DFT results

revPBE+D3(BJ) run on CaH₄CdO₄ (P2/m, monoclinic), ultrathin sheet, 3 layers finished: VBM depth below vacuum = 4.51 eV
GGA-PBEsol run on Si₃GeSn₂ (P3m1, trigonal), neutral vacancy on the Ge sublattice, 24-atom cell, from the pure elements finished: E_f = 2.06 eV
LDA (VWN) run on NiCu₄ (C2/m, monoclinic), (100)-oriented surface, 10.7 Å film (remark: doubtful: it includes the strain energy of another functional's geometry) finished: surface formation energy = 2.27 J/m^2
RPBE run on CdSb4 (P21/c), (001) surface, 9.1 Å film finished: electronic density of states near the Fermi level (within about 0.2 eV) = 0.169 states/eV per atom
GGA-PBE run on K₄Na₂Al₂As₃P (Cm, monoclinic) finished: isotropic aggregate VS = 2.395 km s⁻¹, Debye characteristic temperature from elastic data = 261.8 K
GGA-PBEsol run on Ca2SnPCl3 (P4/mmm), Se substituting for P, 1 in 4 finished: a = 5.745 Å, c-axis length = 5.642 Å, ⟨d⟩ from the doped site to its 6 NNs = 2.962 Å, ΔV/V (per-atom volumes) = 1.940 %
r²SCAN run on KH₂N (P4₂/ncm, tetragonal), (100)-oriented surface, 9.9 Å film finished: surface formation energy = 0.14 J/m^2
PBE+D3(BJ) run on ordered In₀.₅Ga₀.₅Se (R3m, rhombohedral), ultrathin sheet, 3 layers finished: average nearest-neighbor distance ⟨dNN⟩ = 2.572 Å, distance between the outermost atomic planes = 21.44 Å, mean layer spacing = 8.157 Å
r²SCAN run on SnSi₄GeC₆ (Cm, monoclinic) finished: theoretical density = 4.529 g/cm³, average nearest-neighbor distance ⟨dNN⟩ = 1.905 Å, a = 16.58 Å, lattice parameter b = 3.186 Å, c-axis length = 5.533 Å, conventional unit-cell parameter β = 109.5 °
vdW-DF-cx run on WVS₄ (P-6m2, hexagonal) finished: electronic density of states near the Fermi level (within about 0.4 eV) = 0.322 states/eV per atom, DOS spin polarization near EF = -15.23 %, maximum atom-resolved spin moment = 0.645 μB
GGA-PBE run on 2H-TaS2 (P63/mmc), sheet, 1 layer (remark: doubtful: it includes the strain energy of another functional's geometry) finished: formation energy per atom = -1.10 eV per atom
r²SCAN run on TiNb2TaC4 (P2/m), neutral Nb-on-Ti antisite, 32-atom cell finished: electronic density of states near the Fermi level (within about 0.4 eV) = 0.326 states/eV per atom